Relaxed structures from a DFT study of interstitial O at the Sb core of the 30° Shockley partial in GaSb (F-43m)

They can include metastable forms and reference structures, such as a clean host or a free molecule. Learned potentials proposed many of the starting structures, and made any amorphous part.

The defect in the dipole's cell (Ga288OSb288), relaxed in r2SCAN:
577
Lattice="23.1983 -21.2788 1.0439 21.9976 21.2788 -0.9209 0 0 17.3492" pbc="T T T"
Sb 13.514 10.185 -0.393
Ga 16.041 11.056 -0.251
Ga 31.076 11.067 -0.312
Sb 18.607 6.639 -0.198
Sb 26.131 6.624 -0.164
Ga 21.118 7.513 -0.163
Ga 28.626 7.504 -0.222
Sb 21.087 10.168 -0.177
Sb 28.593 10.156 -0.227
Ga 23.594 11.047 -0.172
Sb 16.07 13.72 -0.221
Ga 26.092 14.587 -0.165
Sb 23.713 3.084 -0.076
Ga 18.678 3.985 -0.126
Ga 26.205 3.972 -0.105
Sb 23.593 13.703 -0.134
Ga 18.594 14.596 -0.145
Sb 26.117 17.242 -0.088
Sb 18.659 17.254 -0.057
Ga 21.181 18.154 -0.029
Sb 21.341 -0.451 0.082
Ga 16.457 0.45 0.073
Ga 23.83 0.432 0.056
Sb 19.004 -3.989 0.238
Sb 14.012 -0.472 0.195
Ga 14.037 -3.136 0.325
Ga 29.066 -3.094 0.265
Sb 34.227 -3.875 0.432
Ga 11.61 -6.822 0.509
Ga 34.209 -6.561 0.532
Sb 11.628 -4.207 0.523
Sb 9.08 -7.58 0.643
Ga 6.604 -3.132 0.768
Ga 36.774 -3.036 0.927
Sb 6.637 -0.456 0.919
Ga 4.203 0.477 1.03
Sb 44.598 -0.459 1.177
Ga 42.122 0.444 1.244
Sb 4.508 3.125 1.262
Ga 7.031 4.011 1.297
Sb 36.935 -0.391 1.404
Sb 7.163 6.666 1.448
Ga 37.317 4.054 1.621
Sb 12.352 3.071 1.736
Sb 37.354 6.692 1.658
Ga 9.705 7.514 1.675
Ga 12.252 11.098 1.749
Sb 34.832 3.219 1.824
Ga 32.362 7.564 1.798
Sb 32.342 10.203 1.827
Ga 14.854 3.99 1.924
Sb 14.811 6.646 1.853
Sb 29.888 6.635 1.936
Sb 17.312 10.181 1.932
Sb 10.354 -0.658 2.016
Ga 29.949 3.98 2.005
Sb 22.376 6.626 2.014
Ga 17.331 7.523 1.953
Ga 24.878 7.506 2.005
Sb 24.844 10.159 1.993
Ga 27.343 11.039 1.95
Ga 19.829 11.056 1.988
Sb 19.842 13.713 2.027
Sb 27.333 13.69 1.984
Ga 22.353 14.597 2.046
Sb 32.521 -0.436 2.131
Sb 19.948 3.092 2.066
Sb 27.465 3.089 2.067
Ga 22.449 3.973 2.078
Sb 22.404 17.254 2.134
Ga 24.911 18.153 2.111
Sb 25.133 -0.454 2.214
Ga 27.624 0.435 2.169
Ga 22.761 -17.267 2.341
Sb 17.609 -0.448 2.302
Ga 20.097 0.443 2.251
Ga 12.706 0.482 2.292
Sb 20.26 -18.169 2.379
Sb 22.83 -14.611 2.424
Ga 25.339 -13.724 2.431
Ga 22.83 -6.641 2.441
Sb 22.771 -3.987 2.375
Ga 17.753 -3.102 2.406
Ga 25.273 -3.105 2.376
Ga 17.848 -13.71 2.493
Sb 17.854 -11.061 2.523
Sb 25.367 -11.066 2.468
Ga 20.351 -10.177 2.473
Ga 27.881 -10.182 2.511
Sb 20.33 -7.524 2.46
Sb 27.876 -7.524 2.49
Ga 15.313 -6.656 2.548
Sb 15.27 -4 2.504
Sb 30.353 -3.978 2.477
Ga 32.863 -3.053 2.529
Ga 30.391 -6.637 2.573
Ga 10.335 -3.25 2.626
Sb 32.933 -11.088 2.672
Ga 12.85 -10.22 2.664
Sb 12.835 -7.577 2.701
Sb 35.476 -7.5 2.737
Ga 34.811 0.706 2.659
Ga 7.827 -6.71 2.828
Sb 7.841 -4.067 2.885
Ga 38.009 -6.653 2.98
Ga 8.085 0.466 2.97
Sb 38.065 -3.992 3.069
Ga 40.614 -3.127 3.165
Sb 3.054 -0.457 3.214
Ga 0.579 0.454 3.283
Sb 40.889 -0.473 3.397
Sb 8.315 3.095 3.412
Ga 38.423 0.393 3.501
Sb 38.538 3.084 3.732
Ga 10.847 3.917 3.697
Ga 36.111 7.558 3.846
Sb 10.978 6.588 3.872
Sb 13.515 10.18 3.948
Ga 33.626 4.17 3.984
Sb 33.59 6.777 3.979
Ga 13.505 7.501 3.991
Ga 31.094 11.055 4.022
Sb 16.154 3.085 4.134
Sb 18.6 6.633 4.139
Ga 28.636 7.518 4.111
Sb 28.599 10.168 4.108
Ga 16.038 11.062 4.088
Sb 16.059 13.728 4.121
Sb 31.209 3.091 4.157
Ga 18.668 3.977 4.209
Ga 26.206 3.971 4.23
Sb 26.142 6.625 4.17
Ga 21.112 7.511 4.175
Sb 21.089 10.167 4.158
Ga 23.596 11.051 4.165
Sb 23.606 13.709 4.201
Ga 18.584 14.597 4.199
Ga 26.111 14.597 4.171
Sb 26.162 17.257 4.247
Ga 31.278 0.41 4.31
Sb 23.715 3.087 4.257
Sb 18.64 17.255 4.295
Ga 21.16 18.152 4.316
Sb 21.395 -0.45 4.403
Sb 28.807 -0.454 4.393
Ga 16.286 0.44 4.443
Ga 23.881 0.437 4.375
Sb 23.993 -18.161 4.505
Ga 26.513 -17.261 4.514
Ga 21.509 -3.103 4.534
Ga 19.019 -17.273 4.567
Sb 19.082 -14.616 4.642
Sb 26.59 -14.604 4.603
Ga 21.581 -13.725 4.603
Sb 21.598 -11.068 4.638
Ga 24.104 -10.183 4.633
Sb 24.088 -7.527 4.619
Ga 19.076 -6.645 4.631
Ga 26.597 -6.648 4.644
Sb 19.019 -3.993 4.57
Sb 26.543 -3.994 4.568
Ga 29.05 -3.099 4.608
Sb 13.775 -0.45 4.576
Ga 29.112 -13.719 4.66
Sb 29.153 -11.056 4.694
Ga 16.605 -10.184 4.703
Sb 16.584 -7.536 4.696
Ga 14.001 -3.105 4.663
Sb 14.119 -11.088 4.797
Ga 31.68 -10.178 4.82
Sb 31.697 -7.501 4.767
Sb 34.246 -3.88 4.767
Ga 11.548 -6.649 4.854
Ga 34.218 -6.565 4.867
Sb 11.52 -3.977 4.873
Sb 9.073 -7.575 4.979
Ga 6.675 -3.139 5.103
O 11.364 2.821 5.061
Ga 36.816 -3.081 5.243
Sb 6.929 -0.471 5.204
Ga 34.9 0.7 5.172
Ga 4.425 0.452 5.333
Sb 44.51 -0.459 5.549
Ga 42.032 0.448 5.631
Sb 4.593 3.111 5.619
Ga 7.134 3.989 5.644
Sb 37.183 -0.463 5.687
Sb 7.182 6.65 5.786
Ga 37.343 4.06 5.916
Sb 37.363 6.696 5.991
Ga 9.713 7.5 6.009
Sb 34.874 3.198 6.073
Ga 12.254 11.1 6.088
Sb 14.806 6.639 6.199
Ga 32.353 7.574 6.182
Sb 32.339 10.21 6.186
Ga 14.963 3.985 6.302
Ga 29.938 3.984 6.303
Sb 22.377 6.625 6.349
Sb 29.88 6.639 6.275
Ga 17.329 7.518 6.291
Ga 24.879 7.503 6.337
Sb 17.313 10.177 6.267
Sb 24.842 10.156 6.329
Ga 27.34 11.032 6.29
Ga 19.831 11.051 6.324
Sb 27.327 13.681 6.329
Sb 32.748 -0.378 6.411
Sb 19.947 3.092 6.402
Sb 27.457 3.088 6.406
Ga 22.448 3.972 6.413
Sb 19.848 13.708 6.359
Ga 22.358 14.597 6.377
Ga 24.922 18.158 6.433
Ga 20.125 0.443 6.545
Sb 22.414 17.254 6.459
Sb 17.646 -0.458 6.57
Sb 25.097 -0.457 6.579
Ga 27.575 0.435 6.551
Sb 12.535 2.891 6.614
Sb 20.244 -18.166 6.722
Ga 22.751 -17.265 6.685
Sb 22.767 -3.989 6.717
Ga 17.756 -3.112 6.73
Ga 25.267 -3.108 6.716
Sb 22.825 -14.609 6.765
Ga 17.854 -13.707 6.825
Ga 25.335 -13.716 6.772
Sb 25.367 -11.059 6.805
Ga 20.351 -10.176 6.813
Sb 20.326 -7.524 6.803
Sb 27.885 -7.515 6.827
Ga 22.826 -6.643 6.782
Sb 15.276 -4.016 6.812
Sb 30.376 -3.956 6.807
Sb 17.855 -11.058 6.862
Ga 27.884 -10.175 6.852
Ga 15.32 -6.669 6.865
Ga 30.405 -6.621 6.905
Ga 32.891 -3.014 6.85
Ga 12.679 0.285 6.919
Sb 32.942 -11.099 7.018
Ga 12.849 -10.225 6.965
Sb 12.838 -7.586 6.964
Sb 35.471 -7.5 7.079
Ga 7.82 -6.727 7.173
Ga 10.31 -3.264 7.157
Ga 38.002 -6.649 7.332
Sb 7.82 -4.088 7.262
Sb 38.045 -3.986 7.437
Ga 40.588 -3.115 7.517
Sb 3.109 -0.45 7.473
Ga 7.967 0.48 7.489
Ga 0.632 0.457 7.558
Sb 10.313 -0.68 7.782
Sb 40.766 -0.452 7.794
Sb 8.403 3.096 7.841
Ga 38.279 0.483 7.94
Sb 38.508 3.142 8.083
Sb 10.983 6.6 8.236
Ga 36.108 7.564 8.18
Ga 33.64 4.008 8.295
Sb 33.624 6.664 8.303
Ga 13.515 7.504 8.345
Sb 13.518 10.182 8.285
Ga 10.941 3.927 8.401
Sb 28.591 10.153 8.448
Ga 16.044 11.056 8.425
Ga 31.074 11.061 8.363
Sb 16.207 3.081 8.527
Sb 31.175 3.12 8.482
Sb 18.608 6.638 8.477
Sb 26.13 6.623 8.51
Ga 21.119 7.513 8.512
Ga 28.624 7.502 8.452
Sb 21.089 10.168 8.498
Ga 23.595 11.048 8.503
Sb 16.071 13.72 8.454
Sb 23.595 13.704 8.541
Ga 18.595 14.596 8.529
Ga 26.095 14.589 8.51
Ga 31.405 0.477 8.553
Sb 23.71 3.084 8.596
Ga 18.703 3.984 8.567
Ga 26.202 3.971 8.568
Sb 26.124 17.245 8.588
Sb 18.659 17.254 8.617
Ga 21.182 18.154 8.645
Sb 28.912 -0.446 8.689
Ga 23.831 0.432 8.729
Sb 24.008 -18.16 8.831
Ga 26.528 -17.263 8.837
Sb 21.343 -0.451 8.753
Ga 16.491 0.437 8.761
Ga 19.015 -17.268 8.913
Sb 26.597 -14.606 8.932
Ga 21.578 -13.723 8.943
Sb 19.005 -3.991 8.91
Sb 26.554 -3.984 8.902
Ga 21.498 -3.103 8.872
Ga 29.064 -3.095 8.938
Sb 14.088 -0.582 8.948
Sb 19.077 -14.611 8.983
Ga 29.122 -13.732 8.997
Sb 21.601 -11.066 8.976
Sb 29.155 -11.065 9.029
Ga 16.593 -10.188 9.04
Ga 24.106 -10.179 8.972
Sb 16.567 -7.537 9.037
Sb 24.095 -7.523 8.955
Ga 19.061 -6.645 8.971
Ga 26.605 -6.641 8.979
Ga 14.064 -3.225 9.032
Sb 14.095 -11.067 9.135
Sb 31.69 -7.5 9.105
Sb 34.226 -3.876 9.106
Ga 31.678 -10.177 9.156
Ga 11.609 -6.839 9.186
Ga 34.209 -6.562 9.207
Sb 11.628 -4.23 9.2
Sb 9.077 -7.587 9.318
Ga 6.613 -3.129 9.447
Ga 36.773 -3.036 9.602
Sb 6.662 -0.449 9.595
Ga 4.222 0.482 9.71
Sb 44.597 -0.458 9.85
Ga 42.121 0.446 9.917
Sb 4.57 3.124 9.963
Ga 7.129 3.991 10.011
Sb 36.933 -0.391 10.078
Sb 7.178 6.653 10.138
Ga 37.313 4.055 10.293
Sb 37.352 6.693 10.332
Ga 9.709 7.515 10.364
Ga 12.255 11.101 10.425
Sb 34.829 3.22 10.498
Sb 14.815 6.636 10.539
Ga 32.361 7.561 10.473
Sb 32.341 10.199 10.502
Sb 12.377 3.035 10.566
Ga 14.882 3.978 10.64
Sb 29.887 6.633 10.611
Ga 17.334 7.518 10.631
Sb 17.313 10.177 10.608
Ga 27.342 11.036 10.625
Sb 10.368 -0.689 10.7
Sb 27.464 3.088 10.74
Ga 29.948 3.978 10.678
Sb 22.377 6.626 10.69
Ga 24.878 7.505 10.68
Sb 24.844 10.158 10.668
Ga 19.829 11.054 10.664
Sb 19.842 13.712 10.702
Sb 27.332 13.687 10.659
Ga 22.352 14.597 10.72
Sb 32.519 -0.435 10.805
Ga 27.624 0.435 10.843
Sb 19.963 3.089 10.756
Ga 22.459 3.974 10.759
Sb 22.403 17.253 10.807
Ga 24.91 18.152 10.784
Sb 25.133 -0.453 10.888
Ga 20.117 0.44 10.932
Ga 22.762 -17.266 11.014
Sb 22.771 -3.986 11.049
Ga 25.272 -3.104 11.049
Sb 17.635 -0.455 10.99
Ga 12.736 0.416 10.983
Sb 20.26 -18.167 11.052
Sb 22.83 -14.61 11.099
Ga 25.34 -13.723 11.106
Sb 25.365 -11.065 11.142
Ga 20.349 -10.177 11.147
Sb 20.328 -7.524 11.134
Ga 22.829 -6.64 11.114
Ga 17.765 -3.111 11.086
Ga 17.846 -13.709 11.167
Sb 17.851 -11.06 11.197
Ga 27.88 -10.183 11.186
Sb 27.875 -7.524 11.164
Ga 15.325 -6.694 11.234
Ga 30.39 -6.635 11.246
Sb 15.297 -4.049 11.204
Sb 30.351 -3.976 11.15
Ga 32.862 -3.052 11.203
Ga 12.849 -10.227 11.341
Ga 10.341 -3.277 11.307
Ga 34.809 0.707 11.333
Sb 32.938 -11.087 11.357
Sb 12.837 -7.587 11.378
Sb 35.477 -7.499 11.412
Ga 7.826 -6.717 11.503
Sb 7.841 -4.074 11.563
Ga 38.01 -6.652 11.655
Sb 38.064 -3.991 11.743
Ga 8.108 0.452 11.665
Ga 40.613 -3.127 11.839
Sb 3.054 -0.457 11.883
Ga 0.579 0.455 11.953
Sb 40.887 -0.473 12.07
Ga 38.421 0.393 12.174
Sb 8.43 3.072 12.177
Sb 38.533 3.085 12.403
Ga 36.111 7.556 12.522
Ga 10.991 3.885 12.621
Sb 10.991 6.578 12.562
Sb 13.516 10.182 12.623
Ga 33.625 4.17 12.659
Sb 33.589 6.777 12.654
Ga 13.512 7.502 12.678
Ga 31.094 11.052 12.697
Sb 16.163 3.085 12.847
Sb 31.209 3.091 12.831
Sb 18.602 6.63 12.817
Sb 26.143 6.625 12.845
Ga 28.637 7.517 12.786
Sb 21.088 10.166 12.834
Sb 28.599 10.167 12.784
Ga 23.595 11.049 12.841
Ga 16.039 11.062 12.764
Sb 16.059 13.728 12.796
Ga 26.108 14.594 12.846
Sb 23.724 3.087 12.936
Ga 18.676 3.975 12.896
Ga 26.212 3.971 12.906
Ga 21.113 7.51 12.851
Sb 23.604 13.707 12.876
Ga 18.584 14.597 12.874
Sb 26.157 17.253 12.921
Ga 31.277 0.41 12.985
Sb 18.638 17.254 12.968
Ga 21.158 18.151 12.989
Sb 21.405 -0.453 13.086
Sb 28.807 -0.454 13.067
Ga 16.3 0.44 13.119
Ga 23.889 0.437 13.054
Sb 23.996 -18.16 13.174
Ga 19.014 -17.272 13.237
Ga 26.518 -17.259 13.182
Sb 26.542 -3.992 13.241
Ga 21.516 -3.105 13.212
Sb 19.08 -14.615 13.316
Sb 26.591 -14.602 13.277
Ga 21.578 -13.723 13.275
Ga 29.114 -13.72 13.339
Sb 21.596 -11.066 13.311
Ga 24.101 -10.18 13.306
Sb 24.086 -7.525 13.292
Ga 19.08 -6.649 13.309
Ga 26.596 -6.646 13.316
Sb 19.026 -3.996 13.251
Ga 14.014 -3.136 13.344
Ga 29.049 -3.098 13.282
Sb 13.8 -0.485 13.259
Sb 29.152 -11.056 13.367
Ga 16.608 -10.194 13.385
Sb 16.591 -7.549 13.387
Sb 31.695 -7.494 13.44
Sb 34.246 -3.877 13.44
Sb 14.12 -11.09 13.475
Ga 31.676 -10.168 13.495
Ga 11.549 -6.657 13.532
Ga 34.217 -6.562 13.54
Sb 11.526 -3.988 13.553
Sb 9.073 -7.578 13.655
Ga 6.669 -3.143 13.778
Ga 34.899 0.7 13.846
Ga 36.816 -3.079 13.918
Sb 6.914 -0.476 13.88
Ga 4.413 0.454 14.004
Sb 44.507 -0.459 14.218
Ga 42.03 0.447 14.302
Sb 4.585 3.113 14.289
Ga 7.127 3.986 14.336
Sb 37.183 -0.462 14.361
Sb 7.184 6.651 14.461
Ga 37.343 4.059 14.591
Sb 34.874 3.198 14.748
Sb 37.363 6.695 14.667
Ga 9.714 7.511 14.684
Sb 12.32 3.02 14.848
Ga 12.252 11.104 14.76
Sb 14.798 6.62 14.877
Ga 32.354 7.574 14.858
Sb 17.308 10.169 14.941
Sb 32.34 10.21 14.862
Ga 14.845 3.954 14.969
Ga 29.942 3.985 14.979
Sb 22.38 6.626 15.025
Sb 29.881 6.639 14.95
Ga 17.32 7.508 14.968
Ga 24.881 7.504 15.012
Sb 24.843 10.156 15.004
Ga 19.826 11.047 14.999
Ga 27.341 11.033 14.965
Sb 19.844 13.705 15.034
Sb 27.327 13.683 15.003
Sb 32.748 -0.377 15.086
Sb 19.957 3.091 15.081
Sb 27.461 3.088 15.083
Ga 22.456 3.973 15.09
Ga 22.355 14.594 15.052
Sb 22.409 17.251 15.133
Ga 24.915 18.155 15.106
Ga 20.127 0.442 15.223
Ga 27.578 0.435 15.228
Ga 22.74 -17.262 15.348
Sb 17.647 -0.456 15.252
Sb 25.101 -0.457 15.258
Sb 20.237 -18.166 15.39
Sb 22.822 -14.607 15.436
Ga 25.33 -13.711 15.442
Sb 22.77 -3.99 15.396
Ga 17.759 -3.109 15.406
Ga 25.27 -3.108 15.393
Ga 17.855 -13.71 15.503
Sb 17.857 -11.063 15.544
Sb 25.365 -11.054 15.477
Ga 20.352 -10.177 15.489
Ga 27.88 -10.169 15.521
Sb 20.329 -7.525 15.482
Sb 27.884 -7.51 15.498
Ga 15.322 -6.667 15.549
Ga 22.829 -6.643 15.459
Sb 15.279 -4.013 15.5
Sb 30.375 -3.952 15.481
Ga 32.891 -3.013 15.525
Ga 12.572 0.422 15.471
Ga 12.85 -10.225 15.642
Sb 12.84 -7.585 15.643
Ga 30.403 -6.616 15.579
Sb 32.938 -11.089 15.687
Sb 35.471 -7.496 15.753
Ga 7.821 -6.725 15.847
Ga 10.307 -3.254 15.828
Sb 7.819 -4.086 15.935
Ga 38.002 -6.647 16.006
Sb 38.045 -3.984 16.111
Sb 3.097 -0.454 16.142
Ga 40.589 -3.115 16.191
Ga 0.623 0.455 16.228
Ga 7.933 0.484 16.166
Sb 10.286 -0.66 16.441
Sb 40.768 -0.452 16.468
Sb 8.372 3.101 16.529
Ga 38.281 0.482 16.615
Sb 38.509 3.141 16.758
Ga 10.961 3.909 16.894
Sb 10.975 6.593 16.893
Ga 36.11 7.563 16.857
Ga 33.642 4.008 16.971
Sb 33.626 6.665 16.979
Ga 13.502 7.508 17.009
Ga 31.407 0.478 17.229
Sb 16.177 3.088 17.169
Sb 31.177 3.12 17.158
Sb 28.915 -0.445 17.366
Sb 23.985 -18.16 17.493
Ga 26.493 -17.255 17.49
Ga 21.498 -3.103 17.549
Ga 19.017 -17.271 17.587
Sb 26.591 -14.6 17.6
Ga 21.578 -13.724 17.617
Ga 24.107 -10.18 17.647
Sb 24.097 -7.524 17.631
Ga 19.062 -6.643 17.647
Sb 26.556 -3.984 17.578
Sb 19.078 -14.614 17.659
Ga 29.114 -13.718 17.661
Sb 21.603 -11.067 17.651
Sb 29.15 -11.055 17.698
Ga 16.593 -10.185 17.719
Sb 16.567 -7.533 17.719
Ga 26.606 -6.641 17.654
Sb 14.096 -11.066 17.811
Ga 31.674 -10.171 17.826
Sb 31.689 -7.495 17.777
